{"compound": "ordered ZnSn0.5Si0.5P2", "space_group": "I-4, No. 82", "system": "indium dopant on a silicon site", "method": "r²SCAN, against HSE06's band edges", "defect's acceptor level, above the valence-band top [eV]": 0.17, "defect's deepest level, from the nearer band edge [eV]": 0.17}
{"compound": "CuGe12Si16P3", "space_group": "P1, No. 1", "system": "nitrogen at an interstitial site", "method": "a hydrogen-like model (on r²SCAN's band mass)", "remark": "a hydrogen-like estimate", "defect's acceptor level, above the valence-band top [eV]": 0.03, "defect's deepest level, from the nearer band edge [eV]": 0.03}
{"compound": "Ruddlesden–Popper Sr4Ti3O10", "system": "indium dopant on a titanium site", "method": "r²SCAN, against HSE06's band edges", "defect's acceptor level, above the valence-band top [eV]": 0.48, "defect's deepest level, from the nearer band edge [eV]": 0.48}
{"compound": "CuCdAlS3", "space_group": "Cm, No. 8", "system": "iron dopant on an aluminum site", "method": "r²SCAN, against HSE06's band edges", "defect's acceptor level, above the valence-band top [eV]": 1.12, "defect's deepest level, from the nearer band edge [eV]": 0.81, "peak of the defect's emission [eV]": 0.95, "defect's classical barrier to capture [eV]": 1.31}
{"compound": "Sm2MgPdO6", "space_group": "P21/c, No. 14", "system": "thulium dopant on a palladium site", "method": "r²SCAN, against HSE06's band edges", "remark": "4f levels left out", "defect's acceptor level, above the valence-band top [eV]": 0.44, "defect's deepest level, from the nearer band edge [eV]": 0.44}
{"compound": "Y3IrO6", "space_group": "R-3, No. 148", "system": "iron dopant on an iridium site", "method": "r²SCAN, against HSE06's band edges", "defect's acceptor level, above the valence-band top [eV]": 1.75, "defect's deepest level, from the nearer band edge [eV]": 1.75}
{"compound": "CuAlTe2", "space_group": "I-42d, No. 122", "system": "phosphorus dopant on a tellurium site", "method": "a hydrogen-like model (on r²SCAN's band mass)", "remark": "a hydrogen-like estimate", "defect's acceptor level, above the valence-band top [eV]": 0.06, "defect's deepest level, from the nearer band edge [eV]": 0.06}
{"compound": "Sr2ZnS3", "space_group": "Pnma", "system": "Ag on Zn's site", "method": "r²SCAN, against HSE06's band edges", "defect's acceptor level, above the valence-band top [eV]": 0.87, "defect's deepest level, from the nearer band edge [eV]": 0.87}
{"compound": "SiO2", "space_group": "Cm, No. 8", "system": "boron dopant on a silicon site", "method": "r²SCAN, against HSE06's band edges", "defect's acceptor level, above the valence-band top [eV]": 3.61, "defect's deepest level, from the nearer band edge [eV]": 3.61, "peak of the defect's emission [eV]": 1.42, "defect's classical barrier to capture [eV]": 0.21}
{"compound": "Cu2CdGeTeS3", "space_group": "Cm, No. 8", "system": "lithium dopant on a cadmium site", "method": "a hydrogen-like model (on r²SCAN's band mass)", "remark": "a hydrogen-like estimate", "defect's acceptor level, above the valence-band top [eV]": 0.05, "defect's deepest level, from the nearer band edge [eV]": 0.05}
{"compound": "ordered CsSnI0.5Cl2.5", "space_group": "Amm2, No. 38", "system": "selenium dopant on a chlorine site", "method": "a hydrogen-like model (on r²SCAN+rVV10's band mass)", "remark": "a hydrogen-like estimate", "defect's acceptor level, above the valence-band top [eV]": 0.00, "defect's deepest level, from the nearer band edge [eV]": 0.00}
{"compound": "BaTm2O4", "space_group": "Cmcm", "system": "Na on Ba's site", "method": "r²SCAN, against HSE06's band edges", "remark": "4f levels left out", "defect's acceptor level, above the valence-band top [eV]": 1.07, "defect's deepest level, from the nearer band edge [eV]": 1.07}